Simulation summary

Formula; Symmetry; System; Functional; Theoretical band gap [eV]
CdPb2S2Se; Imm2; -; RS-DDH; 0.8
Co2Ag2In3Sb3; P3m1; under uniaxial strain of -3.6% in the [1-100] direction; r²SCAN+SOC; 0.0